crystal; system; functional; remark; Ru 3d5/2 core-electron binding energy (CEBE) from EF on a scale anchored to one measured line [eV]; Ru 3d5/2 binding energy shift relative to the substrate peak [eV]; Ru 3d5/2 BE shift from the substrate line (initial-state part only) [eV]; final-state contribution to the Ru 3d5/2 core-level shift relative to the substrate peak [eV]
Ru(0001), with a quarter layer of O in hcp hollows (2×2); "surface Ru atom (bonded to O and 9 Ru, and to Mo of the adsorbate; 1.1 Å below the adsorbate-free surface's top heavy atom) beside reacted MoOCl4 (split into Cl3MoO (on O and Ru) and Cl (on Ru)), coverage 0.99 per nm²"; r2SCAN ΔSCF on r2SCAN+rVV10 geometries; "its lab check passed, but had no case like this; other products may be lower"; 280.04; 0.04; 0.01; 0.03